DFT results

| Compound | Space group | System | Functional | Calculated largest spacing between adjacent energy levels near the Fermi level [eV] | Calculated energy gap between occupied and unoccupied states [eV] | measured |
|---|---|---|---|---|---|---|
| Cd2Sn2GeO8 | P-1, triclinic | - | DFT-HSE06 | 2.342 | 2.342 | - |
| BiSeI | Pnma, orthorhombic | neutral I on the Se site (I(Se)), 24-atom cell | DFT (LDA) | 1.263 | 0.000 | undoped BiSeI (Pnma): optical gap = 1.3 eV (light polarised E parallel to c) |